{"compound": "bare Co(0001)", "system": "surface Co atom (bonded to 9 Co, and to Br of the adsorbate; level with the adsorbate-free surface's top heavy atom; one of 8 alike) beside reacted SiBr4 (split into BrSi (on Co) and 3 × Br (on Co)), coverage 1.19 per nm²", "method": "RPBE ΔSCF on r²SCAN+rVV10 geometries", "remark": "its lab check passed, but had no case like this; other products may be lower; about the mean of a spin-split line", "Co 2p3/2 core-level shift with respect to the substrate line [eV]": -0.19}